Computed values

## methylated amorphous SiO2 with 2.8 Si-CH3/nm² and 1.4 OH/nm² (model of SiOCH), reaction SiMe3(NHSiMe3) → hmds* + H* (by N-H scission, opening one of the surface's Si-O bonds; SiMe3(NHSiMe3) = hexamethyldisilazane), 1.45 nm² surface unit cell, gas-phase pressure of 10 Pa
transition-state theory on HSE06-D3(BJ)//r2SCAN+rVV10 results
remark: r2SCAN+rVV10 missed its lab check on sticking probabilities; a higher saddle may lie on the way; one patch of a glass that a learned potential made; the saddle may be that of another motion; the slab may have a lower form; with estimated vibrations
log10[k(250 °C)/s⁻¹] for the adsorbed precursor state reacting: -8.5

## amorphous Si3N4 with 4.3×10¹⁴ cm⁻² NH2 and 4.3×10¹⁴ cm⁻² NH, reaction Ru(tmm)(CO)3 → Ru(tmm)(CO)2* + CO (Ru(tmm)(CO)3 = tricarbonyl(trimethylenemethane)ruthenium) at a full inhibitor layer of benzoic acid (bound by PhCOOH + NH2* → C7H5O2* + NH3; 4.3 per nm²), less one molecule per cell,, 1.16 nm² surface unit cell, gas-phase pressure of 10 Pa
transition-state theory on rev-vdW-DF2//r2SCAN+rVV10 results
remark: not checked against measurements; a higher saddle may lie on the way; from a constrained structure, not a true saddle; its edge-sharing tetrahedra may be unusually reactive; one patch of a glass that a learned potential made; the slab has a lower form; with estimated vibrations
log10[k(250 °C)/s⁻¹] for the adsorbed precursor state reacting: -17.4